r2SCAN meta-GGA predicts that the (010) face of ordered Ge0.25Si0.75 (space group Pmc21) (20.1 Å film with H-terminated surfaces) has an electron affinity (EA) of 3.7 eV.

r2SCAN+rVV10 predicts that a freestanding sheet of 1T-tin diselenide (2 monolayers) has an electron affinity (EA) of 5.4 eV. In the lab, SnSe2 (P-3m1) shows an electron affinity of 5.18 eV (n-type).

PBE+D3(BJ) gives the (100) face of Mg3SSe2 (space group I-4m2) (film thickness 4.1 Å) an electron affinity (EA) of 2.9 eV.

HSE06@PBE gives the (010) face of thenardite (sodium sulfate) (film thickness 12.2 Å) an electron affinity (EA) of 1.7 eV.

GGA-PBEsol predicts that the (010) face of ordered Ga0.25Al0.75N (space group Cm) (film thickness 7.8 Å) has an electron affinity (EA) of 3.3 eV.

rev-vdW-DF2 predicts that a freestanding sheet of SnSb2Te4 (space group R-3m) (1L) has an electron affinity (EA) of 4.4 eV.

DFT-LDA gives the (11-20) face of scandium aluminate (space group R-3) (film thickness 7.5 Å) an electron affinity (EA) of 3.2 eV.

HSE06@PBE gives the (11-20) face of gallium aluminum oxide (GaAlO3) (space group R-3) (film thickness 7.4 Å) an electron affinity (EA) of 4.5 eV.

PBE+D3 gives the (100) face of theta-alumina (film thickness 11.5 Å) an electron affinity (EA) of 2.5 eV. When Al2O3 (amorphous) is measured, the electron affinity is 3 eV.

GGA-PBE predicts that the (010) face of cadmium mercury sulfide (Cd5HgS6) (space group Cm) (film thickness 18.9 Å) has an electron affinity (EA) of 4.8 eV.

DFT-LDA gives the (11-20) surface of Zn2SeTe (space group P3m1) (8.3 Å film) an electron affinity (EA) of 3.8 eV.

DFT-LDA gives the (001) face of rocksalt silver chloride (space group Fm-3m) (film thickness 5.4 Å) an electron affinity (EA) of 4.9 eV. As measured, AgCl (Fm-3m) has an electron affinity of 3 eV.

HSE06 hybrid DFT gives a sheet of BiSb3Se3Te3 (space group Cm) (2 layers) (remark: doubtful) an electron affinity (EA) of 4.9 eV.

PBE+D3 predicts that the (110) face of magnesium oxide (space group Fm-3m) (film thickness 7.5 Å) has an electron affinity (EA) of 2.7 eV. In the lab, MgO (Fm-3m) shows an electron affinity of 0.85 eV.

GGA-PBEsol gives the (100) face of In4AlP2As3 (space group I-4m2) (film thickness 8.4 Å) an electron affinity (EA) of 4.0 eV.

vdW-DF-cx predicts that the (10-10) face of magnesium telluride (space group P63mc) (film thickness 12.0 Å) has an electron affinity (EA) of 3.5 eV.

PW91 gives the (11-20) face of 2H-germanium (4.0 Å film with H-terminated surfaces) an electron affinity (EA) of 2.6 eV.

PBE+D3 gives a sheet of Ga2TeSe (space group R3m) (1 layer) (remark: doubtful) an electron affinity (EA) of 3.6 eV.

HSE06@PBE gives the (100) face of ordered NaCl0.6I0.4 (space group C2/m) (film thickness 6.1 Å) an electron affinity (EA) of 2.4 eV.

GGA-PBEsol gives the (100) face of hafnium oxide (space group Pca21) (film thickness 5.2 Å) an electron affinity (EA) of 3.3 eV. In the lab, HfO2 (phase not stated) shows an electron affinity of 2.5 eV.

rVV10 predicts that a freestanding sheet of InGaSSe (space group P63mc) (1L) has an electron affinity (EA) of 4.7 eV.

GGA-PBE gives the (110) face of β-cristobalite silica (space group I-42d) (film thickness 10.7 Å) an electron affinity (EA) of 4.5 eV. When SiO2 (phase not stated) is measured, the electron affinity is 0.9 eV.

GGA-PBEsol gives the (010) surface of In3Al2P4Sb (space group Cm) (4.1 Å film) an electron affinity (EA) of 3.9 eV.

DFT-LDA gives a (100) film of CaBGeP (about 8 Å thick (on the ordered crystal's own axes), with Zr for the outermost Ge) an electron affinity (EA) of 3.1 eV.

HSEsol predicts that a freestanding sheet of InSbSe2Te (remark: doubtful) has an electron affinity (EA) of 5.0 eV.

DFT-LDA gives the (100) face of ordered Sn0.5Ge0.5O2 (space group Cmmm) (film thickness 9.8 Å) an electron affinity (EA) of 7.8 eV.

optB88-vdW gives a freestanding sheet of zinc titanium antimonide (ZnTiSb2) (space group R3m) (2 monolayers) (remark: doubtful) an electron affinity (EA) of 4.5 eV.

HSE06@PBE gives the (001) surface of LiAlO2 (space group P41212) (9.4 Å film) an electron affinity (EA) of 2.2 eV.

GGA-PBE predicts that the (010) face of ordered Mg0.25Zn0.75O (space group Amm2) (film thickness 11.9 Å) has an electron affinity (EA) of 5.8 eV.

HSE06@PBE predicts that the (11-20) surface of Cd2PI (space group R3m) (4.3 Å film) has an electron affinity (EA) of 3.2 eV.

GGA-PBEsol predicts that the (110) face of boron nitride (space group F-43m) (film thickness 6.4 Å) has an electron affinity (EA) of 4.4 eV. As measured, BN (cubic, F-43m) has an electron affinity of -0.3 eV.

r2SCAN meta-GGA predicts that a freestanding sheet of GeSb2Se2Te2 (space group R3m) (2 monolayers) (remark: doubtful) has an electron affinity (EA) of 4.6 eV.